First-principles data

HgZnSe2 (space group R3m) by PBE → volume 27.1 Å³ per atom
Ag2GeIn2S6 (space group Cc), shear strain of +3.38% between the [010] and [001] directions by PBEsol → electron effective mass 0.18 electron masses
intermetallic Ti6Co3Al7 (space group Pmm2), pressure: 10 GPa by r2SCAN → magnetic moment 0.23 μB per atom
MgZrOs2C4 (magnesium zirconium osmium carbide) (space group P4mm) by PET-OMAD-S (machine-learned potential) → bulk modulus 210 GPa
CeNi2As2 (space group I4/mmm) by PW91 (remark: doubtful) → magnetic moment 0.06 μB per atom
intermetallic Cu3Ni (space group I4/mmm), uniaxial [100] strain of -1% by r2SCAN → lattice constant c 7.031 Å, density 9.284 g/cm³, mean distance to the nearest neighbour 2.494 Å, shortest distance from Cu to its first shell of neighbours 2.494 Å, longest distance from Cu to its first shell of neighbours 2.519 Å, mean transverse strain 0.427 %
RuCo3NiSi10 (ruthenium cobalt nickel silicide) (space group Imm2), (001) in-plane biaxial strain of +2% by SevenNet-l3i5 (machine-learned potential) (remark: doubtful: it relaxed to a cell whose proportions differ from the given one's by over 8%) → volume 13.4 Å³ per atom
YCr3Fe4O12 (yttrium chromium iron oxide) (space group C2/m) by PBE+U → magnetic moment 0.15 μB per atom